LiFePb2O6 [R3] / r²SCAN (remark: doubtful: the run may have ended in a false, metastable or unconverged electronic or spin state) / cell volume per atom 11.5 Å³ per atom